First-principles data

diamond-cubic Ge (space group Fd-3m), In on Ge's site next to interstitial Li, in its lowest form at each charge | HSE06 hybrid DFT | change in formation energy at a hydrostatic volume change of -1.5% (charge 0) 120 meV | change in formation energy at a hydrostatic volume change of +1.5% (charge 0) -117 meV | change in formation energy at -2% biaxial strain in the (001) plane in the most favourable orientation (charge 0) 210 meV | change in formation energy at +2% biaxial strain in the (001) plane in the most favourable orientation (charge 0) -203 meV | change in formation energy at -1% strain under uniaxial stress along [110] in the most favourable orientation (charge 0) 44 meV | change in formation energy at +1% strain under uniaxial stress along [110] in the most favourable orientation (charge 0) -57 meV